Computed values

r²SCAN+rVV10 run on SrNi2Al3 in P6/mmm, #191 finished: density of electronic states g(E) within roughly 0.2 eV on either side of the Fermi level = 0.772 states/eV per atom
MS1 run on Rh3CuNi4 in P4/mmm, #123, on the lattice of Rh3CuAl4 finished: density of electronic states g(E) within roughly 0.2 eV on either side of the Fermi level = 1.218 states/eV per atom, spin polarization ratio near the Fermi energy = -16.05 %, largest local magnetic moment (spin contribution) = 0.907 μ_B
r²SCAN run on TiHfTaGe6 in P2, #3, at 3 GPa finished: density of electronic states g(E) within roughly 0.2 eV on either side of the Fermi level = 0.278 states/eV per atom
LDA run on MgAu2Al in Fm-3m, #225 finished: density of electronic states g(E) within roughly 0.2 eV on either side of the Fermi level = 0.261 states/eV per atom, mean carrier speed at the Fermi energy = 13.07 10⁵ m/s
PBEsol run on HfReSi in P-62m finished: density of electronic states g(E) within roughly 0.2 eV on either side of the Fermi level = 0.261 states/eV per atom
r²SCAN run on CoSn2 in I4/mcm, #140 finished: density of electronic states g(E) within roughly 0.2 eV on either side of the Fermi level = 0.456 states/eV per atom, polarization-averaged intraband plasma energy = 4.661 eV, in-plane Drude plasma frequency = 5.013 eV, free-carrier plasma energy in the c direction = 3.860 eV, orientation-averaged ρλ product = 13.94 10⁻¹⁶ Ω m², ρλ figure of merit for basal-plane transport = 12.13 10⁻¹⁶ Ω m²
rev-vdW-DF2 run on LaLuS2 in P4/mmm finished: density of electronic states g(E) within roughly 0.2 eV on either side of the Fermi level = 0.537 states/eV per atom, mean carrier speed at the Fermi energy = 6.751 10⁵ m/s
r²SCAN run on Sc3Zn2Ge in P-3m1, #164 finished: density of electronic states g(E) within roughly 0.2 eV on either side of the Fermi level = 0.530 states/eV per atom
r²SCAN+SOC run on W4Ru in I4/m, #87 finished: density of electronic states g(E) within roughly 0.2 eV on either side of the Fermi level = 0.768 states/eV per atom
r²SCAN run on Ti6In2P in P-62m, #189 finished: density of electronic states g(E) within roughly 0.2 eV on either side of the Fermi level = 0.736 states/eV per atom
r²SCAN run on KAlO3 in P4mm, #99 finished: density of electronic states g(E) within roughly 0.2 eV on either side of the Fermi level = 1.379 states/eV per atom, polarization-averaged intraband plasma energy = 2.651 eV, in-plane Drude plasma frequency = 3.238 eV, free-carrier plasma energy in the c direction = 0.327 eV, orientation-averaged ρλ product = 12.84 10⁻¹⁶ Ω m², ρλ figure of merit for basal-plane transport = 8.763 10⁻¹⁶ Ω m²
OFR2 run on D022 TaAl3 in I4/mmm, #139 finished: density of electronic states g(E) within roughly 0.2 eV on either side of the Fermi level = 0.160 states/eV per atom, mean carrier speed at the Fermi energy = 3.234 10⁵ m/s